DFT results

ωB97M-V//ωB97X-D3(BJ) gives the gas-phase dissociation MoCl(OEt) → Mo(OEt) + Cl (remark: not checked against measurements) a bond strength (BDE, 0 K) of 4.37 eV.